crystal & space group & theory & remark & result \\
\hline
Sr$_2$GaSiP & P2$_1$/m & SOGGA11 & doubtful: the gap is so narrow that the bands may be crossed or inverted & calculated min. direct gap 0.579 eV \\
intermetallic NiPtCo$_6$ & P4/nmm & DFT (PBEsol) & - & ΔE$_f$ -0.01 eV/atom \\